DFT results

With DFT (LDA), we obtain for GeSi2N4 (P21/m) (-1% biaxial strain in the (001) plane) a hole eff. mass (directional harmonic avg.) of 1.169 m0, a ΔE vs. the undeformed cell of 3.022 meV per atom and a mean in-plane stress σ_∥ (positive = tensile) of -4.425 GPa. With DFT-PBE, we obtain for intermetallic La₂In₃Sn₂Pb (Pmmm, #47) a formation energy from the elements of -0.53 eV per atom. With DFT-PBE, we obtain for α-PbF₂ ((010) plane strained biaxially by +1%) a calculated minimum direct band gap of 4.516 eV. When unstrained PbF2 (CaF2 type, Fm-3m) is measured, the band gap is 5.0 eV (approximate). Calculations on In₂B₂N₃As (Cm, #8) with mBJ (remark: doubtful: the gap is so narrow that the bands may be crossed or inverted) yield a calculated minimum direct band gap of 0.123 eV. With GFN1-xTB (tight binding), we obtain for anti-CdI2-type Ti₂O a density of states within about 0.2 eV of the Fermi energy of 2.047 states/eV per atom and an average Fermi velocity of 0.810 10⁵ m/s. With PET-MAD-S 1.6 (machine-learned potential), we obtain for Ga₃Al₂As₂Sb₃ (Imm2, #44) a cell volume per atom of 26.5 Å³ per atom. With revPBE, we obtain for ReMn2Sn (Fm-3m) (remark: doubtful) a density of states within about 0.2 eV of the Fermi energy of 0.833 states/eV per atom and an average Fermi velocity of 2.403 10⁵ m/s. Calculations on MgCd₂TeO₆ (Fm3̄m, #225) with DFT-PBE yield a calculated VBM–CBM gap of 0.00 eV. With MACE-MPA-0 (machine-learned potential), we obtain for ZrSi2N4 (I-42d) a formation energy from the elements of -1.10 eV per atom. Calculations on Ca₂NBr (R3̄m, #166) (+2.25% biaxial strain parallel to (0001), zero out-of-plane strain) with DFT-PBEsol yield a ΔE vs. the undeformed cell of 9.766 meV per atom and a mean in-plane stress σ_∥ (positive = tensile) of 3.354 GPa. With r2SCAN+rVV10, we obtain for SnSTe (P6̄m2, #187) (remark: doubtful: it includes the strain energy of another functional's geometry) a formation energy from the elements of -0.06 eV per atom. Calculations on Al3PAs2 (I-4m2) (+3.6% uniaxial strain along [001], other dimensions held) with DFT-PBE yield a static dielectric constant of 11.6. Calculations on potassium sodium chloride (K₂NaCl₃) (I4/mmm, #139) ((001) plane strained biaxially by -2%) with WC yield a hole eff. mass (directional harmonic avg.) of 1.790 m0. With DFT-PBEsol, we obtain for ruthenium manganese oxide (RuMnO₄) (Pmmm, #47) ((001) plane strained biaxially by -2%) a net magnetization of 0.01 μB per atom. With GFN1-xTB (tight binding), we obtain for Sn3Si5 (C2/c) a cell volume per atom of 25.5 Å³ per atom. With DFT (LDA), we obtain for GeSi2O6 (C222) (+2% biaxial strain in the (100) plane) (remark: doubtful) a hole eff. mass (directional harmonic avg.) of 2.720 m0. With DFT-PBEsol, we obtain for indium aluminum gallium sulfide (InAlGa₂S₆) (Cm, #8) (uniaxially strained by +0.75% along [010]) a longest center-to-vertex distance in the Al coordination polyhedron of 2.537 Å and a ⟨ε_⊥⟩ of -0.220 %. With DFT (LDA), we obtain for LuOBr (P4/nmm, #129) a calculated minimum direct band gap of 4.092 eV. With PET-OMat-S (machine-learned potential), we obtain for Li2BiSbO6 (P4/m) an incompressibility of 117 GPa. Calculations on a two-dimensional structure of AsSbSe₂Te with DFT-HSE06 (remark: doubtful) yield a valence band maximum below the vacuum level of 5.87 eV. Calculations on Cd2TeSe (P-4m2) (-1.2% biaxial strain in the (110) plane) with PET-OMat-S (machine-learned potential) yield a cell volume per atom of 32.8 Å³ per atom. With DFT-r2SCAN, we obtain for tantalum zirconium nitride (TaZr₂N₃) (I4/mmm, #139) (uniaxially strained by +4.5% along [100]) (remark: doubtful) a ΔE vs. the undeformed cell of 20.31 meV per atom. With PET-OMAD-S (machine-learned potential), we obtain for indium gallium aluminum phosphide (In₂Ga₃AlP₆) (Cm, #8) (uniaxially strained by +3% along [010]) a ΔE vs. the undeformed cell of 5.935 meV per atom and a σ_uniaxial (tensile > 0) of 2.856 GPa. With r2SCAN+rVV10, we obtain for HfPI (P3m1, #156) a m_e* of 0.74 m0.